First-principles data

crystal & system & theory & remark & result \\
\hline
an isolated pair of neutral Na and K atoms & lowest electronic state found, head-on collision, by centre-of-mass energy & scalar-relativistic MP2 & not checked against measurements & distance of closest approach r0 at E = 1 eV 2.187 Å; distance of closest approach r0 at E = 3 eV 1.847 Å; distance of closest approach r0 at E = 10 eV 1.502 Å; distance of closest approach r0 at E = 30 eV 1.206 Å; distance of closest approach r0 at E = 100 eV 0.856 Å; distance of closest approach r0 at E = 300 eV 0.609 Å \\
neutral Na atom interacting with a neutral Y atom in vacuum & lowest electronic state found, head-on collision, by centre-of-mass energy & scalar-relativistic CCSD(T) & not checked against measurements & distance of closest approach r0 at E = 1 eV 2.383 Å; distance of closest approach r0 at E = 3 eV 1.991 Å; distance of closest approach r0 at E = 10 eV 1.606 Å; distance of closest approach r0 at E = 30 eV 1.290 Å; distance of closest approach r0 at E = 100 eV 0.950 Å; distance of closest approach r0 at E = 300 eV 0.700 Å \\
neutral Ni atom interacting with a neutral Ag atom in vacuum & lowest electronic state found, head-on collision, by centre-of-mass energy & scalar-relativistic Hartree-Fock & not checked against measurements & distance of closest approach r0 at E = 1000 eV 0.610 Å; distance of closest approach r0 at E = 3000 eV 0.4391 Å \\
neutral Kr atom interacting with a neutral Ag atom in vacuum & lowest electronic state found, head-on collision, by centre-of-mass energy & scalar-relativistic r²SCAN & not checked against measurements & distance of closest approach r0 at E = 1 eV 2.272 Å; distance of closest approach r0 at E = 3 eV 2.000 Å; distance of closest approach r0 at E = 10 eV 1.705 Å; distance of closest approach r0 at E = 30 eV 1.436 Å; distance of closest approach r0 at E = 100 eV 1.148 Å; distance of closest approach r0 at E = 300 eV 0.910 Å \\